DFT results

amorphous InGaZnO4, In atom (neighbours O at 2.03, 2.12 and 2.21 Å; nearest metal Ga at 3.00 Å; 3.94 Å from the defect) with the most spin in its sphere at an O vacancy holding one H (charge 0; as H on metal; the missing O was bonded to 3 In and 1 Zn; nearest metals In at 2.1 Å, Zn at 2.3 Å, In at 2.5 Å, In at 2.8 Å and Ga at 3.0 Å) by HSE06 on r²SCAN geometries (remark: a learned potential made the glass; this form is never the stable one in HSE06) => net s spin on the atom (in its PAW sphere) 0.236 electrons, net p spin on the atom (in its PAW sphere) 0.091 electrons, net d spin on the atom (in its PAW sphere) 0.001 electrons
a-SiO2 with a surface OH coverage of 4.1 per nm², reaction O-H* + Zr(NMe2)4 → O-Zr(NMe2)3* + HNMe2 (with further changes of bonds; Zr(NMe2)4 = tetrakis(dimethylamido)zirconium), A = 1.45 nm², P = 10 Pa by transition-state theory on optB88-vdW//r²SCAN+rVV10 (remark: r2SCAN+rVV10 missed its lab check on sticking probabilities; an upper limit; no saddle was found; one patch of a glass that a learned potential made; other bonds change too; the slab has a lower form) => log10 of the net rate per site in s⁻¹, ignoring competing reactions (150 °C) 4.2, log10 of the net rate per site in s⁻¹, ignoring competing reactions (250 °C) 4.1, log10 of the net rate per site in s⁻¹, ignoring competing reactions (350 °C) 4.1, log10 of the net rate per site in s⁻¹, ignoring competing reactions (450 °C) 4.1
ferroelectric orthorhombic HfO2, Al incorporated on the Hf sublattice (AlHf), charge 0, spin 1/2, about C1 symmetry, nucleus: O with 3 Hf at 2.01 to 2.22 Å, 2.67 Å from the atom with the most spin by HSE06 hybrid DFT (remark: a lower, rearranged state exists; the electron may be partly the host's own) => principal ¹⁷O hyperfine value (smallest in size) -1.08 MHz, principal ¹⁷O hyperfine value (middle in size) -1.28 MHz, principal ¹⁷O hyperfine value (largest in size) -29.3 MHz, core-polarization part of the isotropic ¹⁷O hyperfine coupling 7.77 MHz
clean Ru(0001), reaction HfCp(NMe2)3 → Hf(C5H5)(NMe2)2* + NMe2* (HfCp(NMe2)3 = (cyclopentadienyl)tris(dimethylamido)hafnium) at a full inhibitor layer of butanethiol (bound by BuSH → C4H9S* + ½ H2; 5.7 per nm²), A = 1.57 nm², P = 10 Pa by transition-state theory on optB88-vdW//r²SCAN+rVV10 (remark: not checked against measurements; a surface atom is drawn up, over an unknown barrier; from a constrained structure, not a true saddle; the final products' energy is unknown; the inhibitors move aside, over an unknown barrier; with estimated vibrations) => log10 of the net rate per site in s⁻¹, ignoring competing reactions (150 °C) -94.1, log10 of the net rate per site in s⁻¹, ignoring competing reactions (250 °C) -77.5, log10 of the net rate per site in s⁻¹, ignoring competing reactions (350 °C) -66.1